Crystal	System	Functional	Remark	Mean ICOHP of the intact back bonds to Zn before the modification (surface O bonded to 1 H of the added atoms) [eV]	Mean ICOHP of the intact back bonds to Zn after the modification (surface O bonded to 1 H of the added atoms) [eV]
HBr-modified wurtzite ZnO(10$\bar{1}$0) (4.5 molecules/nm² adsorbed on the clean surface)	surface area of 1.34 nm² per cell	r2SCAN+rVV10	from a provisional projection	-2.56	-1.66